Task: estimate the PBE result for a slab model of the (111) surface of Ga2Au (with a thickness of about 7 Å).
Answer: lattice parameter a 4.391 angstrom, average nearest-neighbor distance 2.671 angstrom and thickness d from the bottommost to the topmost atom 5.233 angstrom

Task: estimate the PBE result for neutral H_i in rock salt ScN (simulation box of 32 atoms).
Answer: maximum host-atom displacement 0.128 angstrom

Q: What does MACE-MPA-0 (machine-learned potential) give for ordered Cd0.4Hg0.6Se0.4Te0.6(100) surface (Imm2) (6.8 Å thick layer)?
A: The surface energy per unit area is 0.1 J/m^2.

Q: What does AM05 give for a slab model of the (110) surface of AlNi (with a thickness of about 12 Å)?
A: The average DOS within approximately ±0.2 eV of the Fermi level is 0.495 states/eV per atom.

Task: estimate the PW91 result for SnSi4C3Ge2 (P3m1).
Answer: average DOS within approximately ±0.2 eV of the Fermi level 0.144 states/eV per atom

Task: estimate the PBE result for the (101) surface of In (I4/mmm) (16.2 Å film) (remark: doubtful).
Answer: average DOS within approximately ±0.2 eV of the Fermi level 0.498 states/eV per atom

Q: What does PBEsol give for ScBiO2Se (Cmcm)?
A: The cell volume per atom is 17 Å^3/atom.

Q: What does LDA give for neutral Hf_Ti (site 2 of 2) in WTi2HfSi8 (Pm) (24-atom supercell, elemental reference states)?
A: The defect formation enthalpy ΔHf is 0.3 eV.